Task: estimate the r²SCAN result for MnNi5 [Cmmm].
Answer: ρλ along the worst axis 11.0 ×10⁻¹⁶ Ω m² and transport spin polarisation 63 %

Task: estimate the r²SCAN result for Sc2AgAu [Fm-3m].
Answer: Fermi-level density of states 0.61 per eV per atom